Simulation summary

Calculations on the (110) tetragonal HfCu$_2$ surface (space group I4/mmm, #139) (d$_{slab}$ = 6.9 Å) with DFT (PBEsol) yield a surface energy γ of 1.7 J/m2.
Calculations on the (110) tetragonal Ti$_3$RuPd$_4$ surface (space group P4/mmm, #123) (d$_{slab}$ = 11.2 Å) with r2SCAN+D3(BJ) yield a surface energy γ of 2.3 J/m2.
With r2SCAN+SOC, we obtain for the (0001) surface of Pd3AuSn2Sb6 (space group R-3) (7.5 Å film) (remark: doubtful: it includes the strain energy of another functional's geometry) a surface energy γ of 0.9 J/m2.
With DFT (PBEsol), we obtain for the (110) tetragonal Ti$_4$MnRh$_3$ surface (space group P4/mmm, #123) (d$_{slab}$ = 10.5 Å) a surface energy γ of 2.4 J/m2.
With HISS, we obtain for the (110) surface of Zr2RuZn (space group P4/mmm) (4.6 Å film) (remark: doubtful: it includes the strain energy of another functional's geometry) a surface energy γ of 2.0 J/m2.
Calculations on the (010) orthorhombic ordered Hf$_{0.6}$Ti$_{0.4}$C surface (space group Immm, #71) (d$_{slab}$ = 6.8 Å) with DFT (PBEsol) yield a surface energy γ of 1.9 J/m2.
With vdW-DF-cx, we obtain for the (110) cubic ScHfIrCu surface (space group F$\bar{4}$3m, #216) (d$_{slab}$ = 11.4 Å) (remark: doubtful: it includes the strain energy of another functional's geometry) a surface energy γ of 2.0 J/m2.
With SevenNet-0 (machine-learned potential), we obtain for the (111) AuCu3-type YbIn$_3$ surface (d$_{slab}$ = 5.3 Å) a surface energy γ of 0.5 J/m2.
With r2SCAN meta-GGA, we obtain for the (010) monoclinic MgV$_2$Se$_4$ surface (space group C2/m, #12) (d$_{slab}$ = 6.8 Å) (remark: doubtful: it includes the strain energy of another functional's geometry) a surface energy γ of 0.5 J/m2.
Calculations on the (10$\bar{1}$0) trigonal MgHf$_2$Ni$_4$Al surface (space group P$\bar{3}$m1, #164) (d$_{slab}$ = 7.1 Å) with SevenNet-l3i5 (machine-learned potential) yield a surface energy γ of 2.0 J/m2.
With r2SCAN meta-GGA, we obtain for the (11$\bar{2}$0) trigonal BaInGe surface (space group P3m1, #156) (d$_{slab}$ = 9.1 Å) a surface energy γ of 0.6 J/m2.
Calculations on the (110) tetragonal La$_5$AgIn$_4$ surface (space group P4/mmm, #123) (d$_{slab}$ = 5.2 Å) with BEEF-vdW (remark: doubtful: it includes the strain energy of another functional's geometry) yield a surface energy γ of 0.8 J/m2.
Calculations on the (11$\bar{2}$0) trigonal Al$_2$BP$_2$As surface (space group P3m1, #156) (d$_{slab}$ = 9.2 Å) with DFT (PBEsol) yield a surface energy γ of 0.9 J/m2.
With r2SCAN+D3(BJ), we obtain for the (10-10) surface of Sc2ZrO (space group P63/mmc) (10.9 Å film) a surface energy γ of 2.0 J/m2.
Calculations on the (110) orthorhombic IrAl$_3$ surface (space group Pnma, #62) (d$_{slab}$ = 7.8 Å) with rMS-RPBEl (remark: doubtful: it includes the strain energy of another functional's geometry) yield a surface energy γ of 1.5 J/m2.
Calculations on the (110) surface of Au5In (space group P2/m) (8.5 Å film) with r2SCAN meta-GGA (remark: doubtful: the cells may differ in a second way, such as a distortion that only some of them made, so their differences needn't come from the stated change) yield a surface energy γ of 0.7 J/m2.
With HSE06 hybrid DFT, we obtain for the (10-10) surface of HfTa2Nb2 (space group R-3m) (10.9 Å film) (remark: doubtful: it includes the strain energy of another functional's geometry) a surface energy γ of 2.5 J/m2.
Calculations on the (110) tetragonal Ti$_2$NbCN$_2$ surface (space group I4mm, #107) (d$_{slab}$ = 10.7 Å) with r2SCAN meta-GGA yield a surface energy γ of 1.5 J/m2.
Calculations on the (11$\bar{2}$0) trigonal CoPt$_2$Ni$_2$Si$_4$ surface (space group P3m1, #156) (d$_{slab}$ = 7.8 Å) with PET-OMat-S (machine-learned potential) yield a surface energy γ of 1.4 J/m2.
Calculations on the (11$\bar{2}$0) rhombohedral In$_2$Al$_2$BAs$_5$ surface (space group R3m, #160) (d$_{slab}$ = 6.0 Å) with DFT (PBEsol) yield a surface energy γ of 0.5 J/m2.
Calculations on the (101) surface of CaCl2 (space group P42/mnm) (3.5 Å film) with DFT (PBEsol) yield a surface energy γ of 0.3 J/m2.
Calculations on the (111) surface of Ir3Rh (space group Pm-3m) (8.8 Å film) with MS1 (remark: doubtful: it includes the strain energy of another functional's geometry) yield a surface energy γ of 2.6 J/m2.
With DFT (PBEsol), we obtain for the (110) tetragonal TaRu$_2$In surface (space group P4/mmm, #123) (d$_{slab}$ = 4.5 Å) a surface energy γ of 2.1 J/m2.
Calculations on the (001) monoclinic NiV$_2$S$_4$ surface (space group C2/m, #12) (d$_{slab}$ = 15.6 Å) with MACE-MPA-0 (machine-learned potential) yield a surface energy γ of 1.3 J/m2.
With PET-OMAD-S (machine-learned potential), we obtain for the (11$\bar{2}$0) hexagonal ordered CaZnSi$_{0.5}$Ge$_{0.5}$ surface (space group P$\bar{6}$m2, #187) (d$_{slab}$ = 8.4 Å) a surface energy γ of 1.2 J/m2.
With HSE06 hybrid DFT, we obtain for the (101) tetragonal Zn$_2$SiO$_4$ surface (space group I$\bar{4}$2m, #121) (d$_{slab}$ = 4.0 Å) a surface energy γ of 0.7 J/m2.
Calculations on the (110) monoclinic V$_4$Mo$_5$ surface (space group C2/m, #12) (d$_{slab}$ = 14.9 Å) with HSE06 hybrid DFT (remark: doubtful: it includes the strain energy of another functional's geometry) yield a surface energy γ of 3.3 J/m2.
Calculations on the (001) monoclinic LiTlHgTe$_2$ surface (space group C2/m, #12) (d$_{slab}$ = 9.1 Å) with DFT (PBEsol) yield a surface energy γ of 0.2 J/m2.
With HISS, we obtain for the (100) tetragonal SrNi$_2$P$_2$ surface (space group I4/mmm, #139) (d$_{slab}$ = 7.8 Å) (remark: doubtful: it includes the strain energy of another functional's geometry) a surface energy γ of 0.9 J/m2.
With DFT (PBEsol), we obtain for the (100) surface of Cd3Hg2SeTe4 (space group Imm2) (4.6 Å film) a surface energy γ of 0.2 J/m2.
Calculations on the (110) tetragonal Ti$_4$CoAg surface (space group P4/mmm, #123) (d$_{slab}$ = 8.3 Å) with HSE06 hybrid DFT (remark: doubtful: it includes the strain energy of another functional's geometry) yield a surface energy γ of 1.9 J/m2.
With HSEsol, we obtain for the (10$\bar{1}$1) rhombohedral PdPt$_2$Sb$_2$ surface (space group R$\bar{3}$m, #166) (d$_{slab}$ = 10.3 Å) (remark: doubtful: it includes the strain energy of another functional's geometry) a surface energy γ of 1.1 J/m2.